Computed values

Compound & Space group & System & Method & Remark & Result \\
\hline
La$_{2}$B$_{4}$O$_{9}$ & P$\bar{1}$ & holes in the valence band & HSE06+SOC & The holes are so heavy that they may hop rather than move in bands, which the calculation assumes & Seebeck coefficient at 300 K (doping 1e+18 per cm³) 739 μV/K; Seebeck coefficient at 300 K (doping 1e+19 per cm³) 540 μV/K; Seebeck coefficient at 300 K (doping 1e+20 per cm³) 341 μV/K; Seebeck coefficient at 300 K (doping 1e+21 per cm³) 138 μV/K \\
arsenopyrite-type iridium pernitride & - & electron transport & HSE06+SOC & - & Seebeck coefficient at 300 K (doping 1e+18 per cm³) -656 μV/K; Seebeck coefficient at 300 K (doping 1e+19 per cm³) -458 μV/K; Seebeck coefficient at 300 K (doping 1e+20 per cm³) -263 μV/K; Seebeck coefficient at 300 K (doping 1e+21 per cm³) -96 μV/K \\
TaN & P-62m & holes & HSE06+SOC & - & Seebeck coefficient at 300 K (doping 1e+18 per cm³) -1 μV/K; Seebeck coefficient at 300 K (doping 1e+19 per cm³) -1 μV/K; Seebeck coefficient at 300 K (doping 1e+20 per cm³) 0 μV/K; Seebeck coefficient at 300 K (doping 1e+21 per cm³) 0 μV/K \\
LaMgSn$_{2}$ & I$\bar{4}$2m & electron transport & HSE06+SOC & - & Seebeck coefficient at 300 K (doping 1e+18 per cm³) -1 μV/K; Seebeck coefficient at 300 K (doping 1e+19 per cm³) -1 μV/K; Seebeck coefficient at 300 K (doping 1e+20 per cm³) -3 μV/K; Seebeck coefficient at 300 K (doping 1e+21 per cm³) 0 μV/K \\
Sc$_{4}$Ti$_{3}$O$_{12}$ & P1 & electron transport & HSE06+SOC & - & Seebeck coefficient at 300 K (doping 1e+18 per cm³) -660 μV/K; Seebeck coefficient at 300 K (doping 1e+19 per cm³) -462 μV/K; Seebeck coefficient at 300 K (doping 1e+20 per cm³) -269 μV/K; Seebeck coefficient at 300 K (doping 1e+21 per cm³) -103 μV/K \\
CuS$_{3}$SnY & P2$_{1}$/m, No. 11 & free holes & r2SCAN+SOC & - & Seebeck coefficient at 300 K (doping 1e+18 per cm³) 505 μV/K; Seebeck coefficient at 300 K (doping 1e+19 per cm³) 310 μV/K; Seebeck coefficient at 300 K (doping 1e+20 per cm³) 147 μV/K; Seebeck coefficient at 300 K (doping 1e+21 per cm³) 74 μV/K \\
SrS2 & I4/mcm & electrons & r2SCAN+SOC & - & Seebeck coefficient at 300 K (doping 1e+18 per cm³) -592 μV/K; Seebeck coefficient at 300 K (doping 1e+19 per cm³) -394 μV/K; Seebeck coefficient at 300 K (doping 1e+20 per cm³) -207 μV/K; Seebeck coefficient at 300 K (doping 1e+21 per cm³) -78 μV/K \\
scandium iodate & R$\bar{3}$ & electron transport & r2SCAN+SOC & - & Seebeck coefficient at 300 K (doping 1e+18 per cm³) -707 μV/K; Seebeck coefficient at 300 K (doping 1e+19 per cm³) -509 μV/K; Seebeck coefficient at 300 K (doping 1e+20 per cm³) -312 μV/K; Seebeck coefficient at 300 K (doping 1e+21 per cm³) -120 μV/K \\
magnesium iodate & P2$_{1}$ & holes in the valence band & r2SCAN+SOC & The holes are so heavy that they may hop rather than move in bands, which the calculation assumes & Seebeck coefficient at 300 K (doping 1e+18 per cm³) 729 μV/K; Seebeck coefficient at 300 K (doping 1e+19 per cm³) 530 μV/K; Seebeck coefficient at 300 K (doping 1e+20 per cm³) 334 μV/K; Seebeck coefficient at 300 K (doping 1e+21 per cm³) 155 μV/K \\
double perovskite LiLa$_{2}$TaO$_{6}$ & - & electron transport & r2SCAN+SOC & - & Seebeck coefficient at 300 K (doping 1e+18 per cm³) -659 μV/K; Seebeck coefficient at 300 K (doping 1e+19 per cm³) -461 μV/K; Seebeck coefficient at 300 K (doping 1e+20 per cm³) -270 μV/K; Seebeck coefficient at 300 K (doping 1e+21 per cm³) -111 μV/K \\
perovskite strontium tantalum oxynitride & I4/mcm & holes in the valence band & r2SCAN+SOC & The undoped crystal's own electrons and holes change the coefficient by 10 μV/K or more up to 10¹⁸ per cm³ at 900 K, and the second set's often at heavier doping and lower temperature too. Those values hang on the gap, and on giving electrons and holes the same relaxation time. r2SCAN usually makes a gap too narrow. HSE06 gives these bands a gap of 1.94 eV & Seebeck coefficient at 300 K (doping 1e+18 per cm³) 481 μV/K; Seebeck coefficient at 300 K (doping 1e+19 per cm³) 287 μV/K; Seebeck coefficient at 300 K (doping 1e+20 per cm³) 127 μV/K; Seebeck coefficient at 300 K (doping 1e+21 per cm³) 52 μV/K \\
BiTa$_{2}$O$_{6}$F & Imma & holes in the valence band & r2SCAN+SOC & - & Seebeck coefficient at 300 K (doping 1e+18 per cm³) 764 μV/K; Seebeck coefficient at 300 K (doping 1e+19 per cm³) 566 μV/K; Seebeck coefficient at 300 K (doping 1e+20 per cm³) 369 μV/K; Seebeck coefficient at 300 K (doping 1e+21 per cm³) 177 μV/K \\
YAlC & Cmcm & electron transport & HSE06+SOC & - & Seebeck coefficient at 300 K (doping 1e+18 per cm³) -9 μV/K; Seebeck coefficient at 300 K (doping 1e+19 per cm³) -9 μV/K; Seebeck coefficient at 300 K (doping 1e+20 per cm³) -8 μV/K; Seebeck coefficient at 300 K (doping 1e+21 per cm³) -5 μV/K \\
ordered Hf$_{0.5}$Ti$_{0.5}$O$_{2}$ & P2/c & electron transport & r2SCAN+SOC & - & Seebeck coefficient at 300 K (doping 1e+18 per cm³) -710 μV/K; Seebeck coefficient at 300 K (doping 1e+19 per cm³) -512 μV/K; Seebeck coefficient at 300 K (doping 1e+20 per cm³) -316 μV/K; Seebeck coefficient at 300 K (doping 1e+21 per cm³) -143 μV/K \\
aluminum antimonide & F$\bar{4}$3m & holes in the valence band & HSE06+SOC & - & Seebeck coefficient at 300 K (doping 1e+18 per cm³) 431 μV/K; Seebeck coefficient at 300 K (doping 1e+19 per cm³) 239 μV/K; Seebeck coefficient at 300 K (doping 1e+20 per cm³) 88 μV/K; Seebeck coefficient at 300 K (doping 1e+21 per cm³) 30 μV/K \\
scheelite-type SrZnF$_{4}$ & - & electron transport & HSE06+SOC & - & Seebeck coefficient at 300 K (doping 1e+18 per cm³) -419 μV/K; Seebeck coefficient at 300 K (doping 1e+19 per cm³) -227 μV/K; Seebeck coefficient at 300 K (doping 1e+20 per cm³) -75 μV/K \\